Simulation summary

| compound | space group | system | functional | remark | result | experiment |
|---|---|---|---|---|---|---|
| BaAl2Mn2O8 | P-3, no. 147 | - | r2SCAN meta-GGA | - | average volume per atom 15.7 Å³ per atom | - |
| SrCoCuGa2 | P4/mmm, no. 123 | - | DFT-LDA | - | ΔHf -0.19 eV/atom | - |
| InTe2 | P-3m1, no. 164 | +1% biaxial strain in the (10-10) plane | r2SCAN meta-GGA | - | average volume per atom 31.0 Å³ per atom | - |
| Fe2Mo | P63/mmc, no. 194 | +0.75% biaxial strain in the (11-20) plane | vdW-DF2 | doubtful | magnetic moment 0.41 μB per atom | - |
| Au2Ag6Bi | Immm, no. 71 | at 3 GPa | HSE06 hybrid DFT | - | theoretical bandgap energy 0.00 eV | - |
| Ba4Al6O12Se | I-43m, no. 217 | - | r2SCAN meta-GGA | - | me* 0.41 m0 | - |
| Mn2Ru4SiGe | P4/mmm, no. 123 | on the lattice of Mn2Co4SiGe | SevenNet-0 (machine-learned potential) | - | Voigt–Reuss–Hill shear modulus 82.36 GPa; Hill Young's modulus EH 232.7 GPa; elastic constant C11 570.5 GPa; elastic constant C12 351.8 GPa; elastic constant C13 414.5 GPa; elastic constant C33 510.7 GPa | - |
| Sr3TiPbO7 | I4mm, no. 107 | - | HSEsol | - | theoretical bandgap energy 2.56 eV | - |
| CoIn2GeO6 | R3, no. 146 | - | rMS-RPBEl | doubtful: it includes the strain energy of another functional's geometry | ΔHf -1.28 eV/atom | - |
| FeTe3 | P21/m | on the lattice of TiTe3 | PBEsol+DMFT | - | largest local d moment surviving at long times in the paramagnet 0.797 μ_B; max. d-shell μ_inst 1.874 μ_B; ratio of the quasiparticle effective mass to the band mass 1.688 | - |
| SrCoIn | Pnma | on the lattice of SrIrIn | GGA-PBEsol | - | nearest-neighbor distance averaged over all atoms 2.833 Å; ⟨d⟩ from the Co site to its 9 NNs 3.005 Å | - |
| Ho2CN2O2 | P-3m1 | at 10 GPa | HSE06 hybrid DFT | doubtful: the cells may be in different spin or electronic states, so their differences needn't come from the stated change | mh* (harmonic average over directions) 2.517 m0; maximum spin magnetic moment on a single atom 3.938 μ_B | - |
| SiS2-type BeBr2 | - | - | LDA+SOC | doubtful | mh* (harmonic average over directions) 0.990 m0 | - |
| CdGeP2 | P-4m2 | on the lattice of CdSnP2 | r2SCAN meta-GGA | - | reflectance at 589 nm 27.76 %; refractive index n (λ = 589 nm) 3.058; imaginary refractive index (589 nm) 0.682; refractive index n (λ = 193 nm) 1.494; imaginary refractive index (193 nm) 2.384 | unstrained CdGeP2 (chalcopyrite, I-42d): refractive index 3.15 (at 10600 nm) |
| Nb2CoAl3 | R-3m, no. 166 | - | GGA-PBEsol | - | elastic constant C33 304.4 GPa; elastic constant C44 109.6 GPa; Voigt-Reuss-Hill Poisson ratio ν_VRH 0.241; polycrystalline longitudinal elastic wave velocity vl 7.119 km/s; vt (polycrystal) 4.156 km/s; elastic Debye temperature θD 562.3 K | - |
| La2PdNiBi2 | P-6m2, no. 187 | on the lattice of La2PdNiSb2 | GGA-PBEsol | - | electronic density of states near the Fermi level (within about 0.2 eV) 0.596 states/eV per atom | - |
| IrMoO5 | Amm2, no. 38 | at 8 GPa | DFT-LDA | - | electronic density of states near the Fermi level (within about 0.2 eV) 0.257 states/eV per atom | - |
| NaCaIrH6 | P4/nmm, no. 129 | - | HSE06 hybrid DFT | - | total-energy difference E − E(ordered F-43m) 6.736 meV/atom | - |
| BaZnCdGa2 | Imm2, no. 44 | - | HSE06 hybrid DFT | - | average volume per atom 24.0 Å³ per atom | - |
| Cs2H2SSe | P-1, no. 2 | - | HSE06 hybrid DFT | doubtful | mh* (harmonic average over directions) 1.173 m0 | - |
| Cs2SCl2Br4 | I4/mmm, no. 139 | - | GGA-PBEsol | - | minimum optical phonon frequency ω_min at the Γ point (imaginary modes negative) 40.23 cm⁻¹ | - |
| SO2 | P42/mnm, no. 136 | - | r²SCAN+D3(BJ) | - | electronic density of states near the Fermi level (within about 0.2 eV) 0.102 states/eV per atom; relative energy E_rel (reference: Aea2 structure) 1186 meV/atom | - |
| YMn2C2 | I4/mmm, no. 139 | spins alternating (110) planes | DFT-LDA | - | magnetic moment 0.00 μB per atom | - |
| Zr3TiAs4 | P3m1, no. 156 | at 7.5 GPa | PBEsol+DMFT | - | largest local d moment surviving at long times in the paramagnet 0.116 μ_B; max. d-shell μ_inst 1.613 μ_B; ratio of the quasiparticle effective mass to the band mass 1.063 | - |
| Cs2K2Mg4Sb3As | I4mm, no. 107 | - | HISS | - | elastic constant C13 11.75 GPa; elastic constant C33 21.36 GPa; elastic constant C44 8.33 GPa; Voigt-Reuss-Hill Poisson ratio ν_VRH 0.233; polycrystalline longitudinal elastic wave velocity vl 3.182 km/s; vt (polycrystal) 1.878 km/s | - |
| Mo3P2 | P4/mbm, no. 127 | - | WC | doubtful: it includes the strain energy of another functional's geometry | ΔHf -0.34 eV/atom | - |
| BaBi2Sc2S7 | R32, no. 155 | - | GGA-PBEsol | - | mh* (harmonic average over directions) 3.880 m0 | - |
| Hf3SnSe7Te | P3m1, no. 156 | +1.6% biaxial strain in the (0001) plane | r²SCAN+rVV10 | - | energy relative to the unstrained structure 5.252 meV/atom; mean in-plane stress σ∥ (positive = tensile) 1.975 GPa | - |
| Na2CdBr4 | Cmmm, no. 65 | -2.25% uniaxial strain along [001], other dimensions held | SevenNet-l3i5 (machine-learned potential) | - | energy relative to the unstrained structure 1.631 meV/atom; stress along the uniaxial loading direction (positive for tension) -0.768 GPa | - |
| BaNi4InO7 | F-43m | spins up-up-down-down | GGA-PBEsol | - | nearest-neighbor distance averaged over all atoms 1.993 Å | - |
| YAgSe2 | R-3m, no. 166 | - | rVV10 | - | elastic constant C33 71.29 GPa; elastic constant C44 7.43 GPa; Voigt-Reuss-Hill Poisson ratio ν_VRH 0.378; polycrystalline longitudinal elastic wave velocity vl 3.691 km/s; vt (polycrystal) 1.636 km/s; elastic Debye temperature θD 188.6 K | - |
| LiCd2GaS4 | I-4, no. 82 | +3% biaxial strain in the (001) plane | r2SCAN meta-GGA | - | average volume per atom 22.9 Å³ per atom | - |